Calculated properties

1. Cs2GeP2 in Ibam, -3.6% biaxial strain parallel to (100): hybrid DFT (HSE06) average volume per atom 33.4 Å^3/atom
2. Ba4SbICl4 in Cm: DFT (PBEsol) average volume per atom 37.1 Å^3/atom
3. TaMo3 in Cmcm: DFT (PBEsol) average volume per atom 15.8 Å^3/atom
4. TiAgZnGa in Pmmm: r2SCAN+rVV10 average volume per atom 15.6 Å^3/atom
5. CoPdNi2 in R3m: hybrid DFT (HSE06) average volume per atom 12.8 Å^3/atom
6. Ta4Zr in P-1: DFT (PBEsol) average volume per atom 18.5 Å^3/atom
7. AgPCO in P21/m: r2SCAN+D3(BJ) average volume per atom 19.1 Å^3/atom
8. Ta4WRu in P4/mmm: DFT (r2SCAN) average volume per atom 16.8 Å^3/atom